First-principles data

the gas-phase reaction P(NH2)3 → P(NH2)2 + NH2 / ωB97M(2)//PBE0-D3(BJ) (remark: not checked against measurements) / BDE_298: 352.4 kJ mol⁻¹
amorphous HfO2 with 6.7 OH per nm², MoO2Cl2 adsorbed on a full inhibitor layer of (dimethylamino)trimethylsilane (bound by SiMe3(NMe2) + H* → SiC3H9* + C2H7N; 2.5 per nm²), 1.19 nm² cell / HSE06-D3(BJ)//r2SCAN+rVV10 (remark: not checked against measurements; one patch of a glass that a learned potential made) / molecular adsorption energy (negative if bound): -1.43 eV
reaction [Co(H2O)6]²⁺ + C6H4O2²⁻ ⇌ [Co(C6H4O2)(H2O)4] + 2 H2O in aqueous solution, ligand, in any protonation state: catecholate / LC-ωPBE-D3(BJ)/SMD//B3LYP-D4 with no outer waters (remark: the same calculation in ωB97M-V/SMD missed its lab check; the method's mean absolute error on like measurements is 8.8 log units) / log K for binding at 25 °C: 24.8
Ti2AlC (P6_3/mmc, no. 194), oxygen interstitial (O_{i}), energetically preferred site, O with 3 Al and 2 Ti neighbors / DFT (r2SCAN) (remark: rough, from a coarse k-mesh) / relaxation volume: -0.8 Å³